Calculated properties

## SiHI3(ads) → SiHI2(ads) + I(ads) on Ni-terminated δ-Ni2Si(100) (axes b < a < c), Si-precovered at 15.3 nm⁻², 1.05 nm² cell
optB88-vdW//rev-vdW-DF2 results
remark: the same calculation in rev-vdW-DF2 missed its lab check on clean surfaces' barriers
E_TS − E_IS, with the adsorbed reactant as initial state: 0.46 eV
activation barrier for the back reaction starting from separately adsorbed products: 1.56 eV
E_TS relative to the gas-phase reactant: -0.45 eV

## dissociation of adsorbed HCl into adsorbed Cl and H on Si-terminated NiSi2(111) precovered with 5.2 Cl per nm², 1.15 nm² cell
RPBE//rev-vdW-DF2 results
E_TS − E_IS, with the adsorbed reactant as initial state: 0.49 eV
activation barrier for the back reaction starting from separately adsorbed products: 1.34 eV
transition-state energy relative to that on the clean surface, both referenced to the gas phase: 0.08 eV

## the reaction CH3OH* → CH3* + OH* on Ru(0001) precovered with 5.9 C2H5 per nm², 1.02 nm² cell
r²SCAN+rVV10//rev-vdW-DF2 results
remark: the same calculation in rev-vdW-DF2 missed its lab check on clean surfaces' barriers; the program warned about an electronic state; a lower path, on which other bonds change too, may exist
E_TS − E_IS, with the adsorbed reactant as initial state: 2.22 eV
activation barrier for the back reaction starting from separately adsorbed products: 2.45 eV
E_TS relative to the gas-phase reactant: 1.83 eV

## CH3CH(CH3)OH* → CH3CH(CH2)OH* + H* on Rh(111) at an hfac precoverage of 1.3 nm⁻², 1.57 nm² cell, hfac: hexafluoroacetylacetonate
RPBE//rev-vdW-DF2 results
E_TS − E_IS, with the adsorbed reactant as initial state: 0.78 eV

## surface step AlH(CH3)2(ads) → AlH(CH3)(ads) + CH3(ads) on Al/Sc-terminated Al3Sc(111) with a preadsorbed acac coverage of 2.5 nm⁻², 2.03 nm² cell, acac: acetylacetonate
RPBE//rev-vdW-DF2 results
E_TS − E_IS, with the adsorbed reactant as initial state: 0.40 eV
activation barrier for the back reaction starting from separately adsorbed products: 0.47 eV
E_TS relative to the gas-phase reactant: -0.25 eV

## reaction Ti(CH3)Cl3* → Ti(CH2)Cl3* + H* on Al-terminated γ-TiAl(110) precovered with 3.7 CH3CH(CH2)CH3 per nm², 1.37 nm² cell
optB88-vdW//rev-vdW-DF2 results
remark: the same calculation in rev-vdW-DF2 missed its lab check on clean surfaces' barriers; the layer rearranges into a higher form than its reference, and a lower one may exist; the barrier may be too high, as the path starts above the reactants' lowest state; the surface itself rearranges; may include a further rebuilding of the surface
E_TS − E_IS, with the adsorbed reactant as initial state: 0.54 eV

## the reaction CC(CF3)O* → CF3CO* + C* on Ir(100)
r²SCAN+rVV10//rev-vdW-DF2 results
remark: the same calculation in rev-vdW-DF2 missed its lab check
E_TS − E_IS, with the adsorbed reactant as initial state: 0.90 eV

## elementary step CH2C(CH)CH2* → CH2C(C)CH2* + H* at the Al/Ru-terminated (110) surface of RuAl
optB88-vdW//rev-vdW-DF2 results
remark: the same calculation in rev-vdW-DF2 missed its lab check
E_TS − E_IS, with the adsorbed reactant as initial state: 0.63 eV